{"compound": "ZnGaInO4", "space_group": "#10", "system": "Co dopant on a Ga site (CoGa), cation-ordered structure, total magnetic moment 4 μB for q = 0 and 3 μB for q = -1", "method": "HSE06", "remark": "such barriers missed their lab check, and real ones can be far lower", "classical capture barrier from the configuration-coordinate curves (electron capture at charge 0) [eV]": 0.00, "Marcus capture barrier (electron capture at charge 0) [eV]": 0.00, "classical capture barrier from the configuration-coordinate curves (hole capture at charge -1) [eV]": 0.30, "Marcus capture barrier (hole capture at charge -1) [eV]": 0.27}
{"compound": "monoclinic HfO2", "space_group": "P21/c", "system": "C on O's site next to interstitial H, on the O site with 4 Hf neighbours at a mean 2.20 Å, net spin 1 μB at charge -2 and 0 μB at charge -3", "method": "DD-r²SCAN", "remark": "one charge is never the lowest (negative U); the pair isn't bound at some charges; such barriers missed their lab check, and real ones can be far lower", "classical capture barrier from the configuration-coordinate curves (electron capture at charge -2) [eV]": 0.89, "Marcus capture barrier (electron capture at charge -2) [eV]": 0.87}
{"compound": "4H-SiC", "system": "Ir dopant on a Si site (IrSi), hexagonal Si site, spin moment 1 μB in charge state 0 and 2 μB in charge state -1", "method": "HSE06", "remark": "from an extrapolated curve; such barriers missed their lab check, and real ones can be far lower", "classical capture barrier from the configuration-coordinate curves (electron capture at charge 0) [eV]": 0.25}
{"compound": "wurtzite GaN", "space_group": "P63mc", "system": "N on Ga's site, net spin 1 μB at charge -1 and 2 μB at charge -2", "method": "HISS", "remark": "the spin is unsure; such barriers missed their lab check, and real ones can be far lower", "classical capture barrier from the configuration-coordinate curves (electron capture at charge -1) [eV]": 0.00, "Marcus capture barrier (electron capture at charge -1) [eV]": 0.00, "Marcus capture barrier (hole capture at charge -2) [eV]": 0.77}
{"compound": "β-Si3N4", "space_group": "P63/m", "system": "Ag on Si's site, net spin 2 μB at charge -1 and 1 μB at charge -2", "method": "HISS", "remark": "from an extrapolated curve; such barriers missed their lab check, and real ones can be far lower", "classical capture barrier from the configuration-coordinate curves (hole capture at charge -2) [eV]": 1.21}
{"compound": "Si", "system": "Ge-vacancy complex (VSi–GeSi), total magnetic moment 0 μB for q = 0 and 1 μB for q = -1, metastable configuration at q = -1", "method": "HSE06", "remark": "the spin is unsure; from an extrapolated curve; such barriers missed their lab check, and real ones can be far lower", "classical capture barrier from the configuration-coordinate curves (electron capture at charge 0) [eV]": 0.05, "classical capture barrier from the configuration-coordinate curves (hole capture at charge -1) [eV]": 0.73}
{"compound": "bixbyite In2O3", "space_group": "Ia-3", "system": "Al on In's site, on the In site with 6 O neighbours at a mean 2.19 Å, net spin 1 μB at charge +1 and 0 μB at charge 0, in a metastable form at charge 0", "method": "DD-r²SCAN", "remark": "such barriers missed their lab check, and real ones can be far lower", "classical capture barrier from the configuration-coordinate curves (electron capture at charge +1) [eV]": 0.13}
{"compound": "zinc-blende Si0.5Ge0.5", "system": "Pt dopant on a Si site (PtSi), alloy with ordered site occupancy, spin-only moment 1 μ_B at charge state +1, 2 μ_B at charge state 0", "method": "DD-r²SCAN", "remark": "the same atoms are lower as another defect; the spin is unsure; from an extrapolated curve; such barriers missed their lab check, and real ones can be far lower", "classical capture barrier from the configuration-coordinate curves (electron capture at charge +1) [eV]": 1.23, "classical capture barrier from the configuration-coordinate curves (hole capture at charge 0) [eV]": 0.22}
{"compound": "α-quartz SiO2", "system": "Si self-interstitial (Si_i), N↑ − N↓ equivalent to 1 μB at q = +3 and 0 μB at q = +2", "method": "HSE06", "remark": "one charge is never the lowest (negative U); an unsure charge correction; such barriers missed their lab check, and real ones can be far lower", "classical capture barrier from the configuration-coordinate curves (hole capture at charge +2) [eV]": 0.02, "Marcus capture barrier (hole capture at charge +2) [eV]": 0.01}
{"compound": "monoclinic Ga2O3", "system": "H–vacancy complex (H_i–V_O), O site type: 3 × Ga at mean 1.91 Å, spin polarization 0 μB at q = +3 and 1 μB at q = +2, metastable minimum used for q = +3", "method": "HSE06", "remark": "it has rearranged away from the named sites; one charge is never the lowest (negative U); the pair isn't bound at some charges; one vibration describes it poorly; from an extrapolated curve; such barriers missed their lab check, and real ones can be far lower", "classical capture barrier from the configuration-coordinate curves (electron capture at charge +3) [eV]": 0.00, "Marcus capture barrier (electron capture at charge +3) [eV]": 0.00}
{"compound": "InP", "system": "Ir dopant on an In site (IrIn), N↑ − N↓ equivalent to 1 μB at q = +1 and 2 μB at q = 0", "method": "r2SCAN", "remark": "the spin is unsure; from an extrapolated curve; such barriers missed their lab check, and real ones can be far lower", "classical capture barrier from the configuration-coordinate curves (electron capture at charge +1) [eV]": 0.17, "classical capture barrier from the configuration-coordinate curves (hole capture at charge 0) [eV]": 0.34}
{"compound": "GaP", "system": "gallium-site technetium, net spin 0 μB at charge 0 and 1 μB at charge -1", "method": "DD-r²SCAN", "remark": "from an extrapolated curve; such barriers missed their lab check, and real ones can be far lower", "classical capture barrier from the configuration-coordinate curves (electron capture at charge 0) [eV]": 0.31}
{"compound": "baddeleyite (ZrO2)", "system": "Zr vacancy (VZr), total magnetic moment 0 μB for q = -2 and 1 μB for q = -3, metastable configuration at q = -3", "method": "HSE06", "remark": "one charge is never the lowest (negative U); the carrier changes its orbital on the way; one vibration describes it poorly; the host also self-traps holes; such barriers missed their lab check, and real ones can be far lower", "classical capture barrier from the configuration-coordinate curves (hole capture at charge -3) [eV]": 0.45}
{"compound": "Ge", "system": "substitutional Cu (CuGe), N↑ − N↓ equivalent to 1 μB at q = 0 and 2 μB at q = -1", "method": "HSE06", "remark": "the spin is unsure; from an extrapolated curve; such barriers missed their lab check, and real ones can be far lower", "classical capture barrier from the configuration-coordinate curves (electron capture at charge 0) [eV]": 2.39, "classical capture barrier from the configuration-coordinate curves (hole capture at charge -1) [eV]": 0.12}
{"compound": "C", "space_group": "Fd-3m", "system": "Fe on C's site, net spin 1 μB at charge +1 and 0 μB at charge 0", "method": "HISS", "remark": "from an extrapolated curve; such barriers missed their lab check, and real ones can be far lower", "classical capture barrier from the configuration-coordinate curves (hole capture at charge 0) [eV]": 1.68}